Calculations on the (N_{P} + O_{P}) complex in zinc blende InP (space group F-43m, #216) (charge -1, atom: In with 1 N at 2.34 Å, 2 P at 2.73 Å and 1 O at 2.91 Å, 2.3 Å from the defect) with r2SCAN yield a net Bader charge on In in the ground state of 0.63 e and a Δq_Bader(In) relative to the pristine bulk of -0.19 e.
Calculations on a surface In atom (bonded to 2 As, and to 2 O of the adsorbate; 0.7 Å below the adsorbate-free surface's top heavy atom) beside intact adsorbed RuO4 on bare In₀.₅Ga₀.₅As(110) surface (coverage 0.69 per nm²) with r2SCAN on r2SCAN+rVV10 geometries (remark: the alloy is an ordered stand-in; a bond of the surface opens) yield an In Bader charge (ground state) of 1.10 e and a Bader charge of In with the core hole (hole charge included) of 1.29 e.
Calculations on a surface In atom (bonded to 5 O, and to N of the adsorbate; 0.9 Å below the adsorbate-free surface's top heavy atom) beside intact adsorbed aniline on clean bixbyite In₂O₃(111) surface (coverage 0.56 per nm²) with r2SCAN on r2SCAN+rVV10 geometries yield an In Bader charge (ground state) of 1.89 e and a Bader charge of In with the core hole (hole charge included) of 2.32 e.